Relaxed structures from a DFT study of the gas-phase ligand exchange SiF4 + Si(CH3)3(N(CH3)2) → SiF3N(CH3)2 + SiF(CH3)3

They can include metastable forms and fragments. Learned potentials proposed many of the starting structures.

The reactants' complex (5 C, 4 F, 15 H, 1 N and 2 Si atoms, singlet), relaxed in ωB97X-D3(BJ):
27
pbc="F F F"
F 1.61 3.666 0.134
Si 0.891 2.248 0.44
F -0.492 2.632 -0.279
F 2.01 1.379 -0.33
F 0.948 2.386 2.038
C 0.826 -0.348 1.78
H 1.874 -0.377 1.458
H 0.455 -1.38 1.892
H 0.769 0.154 2.754
N 0.012 0.4 0.786
C -1.341 0.617 1.362
H -1.279 1.358 2.171
H -2.023 0.996 0.592
H -1.742 -0.322 1.772
Si -0.116 -0.619 -0.739
C -0.566 0.439 -2.197
H -0.713 -0.228 -3.063
H -1.497 1.001 -2.037
H 0.227 1.156 -2.452
C 1.472 -1.542 -1.039
H 1.684 -2.282 -0.253
H 1.357 -2.096 -1.986
H 2.336 -0.872 -1.141
C -1.467 -1.88 -0.445
H -2.47 -1.431 -0.394
H -1.462 -2.584 -1.293
H -1.305 -2.472 0.469
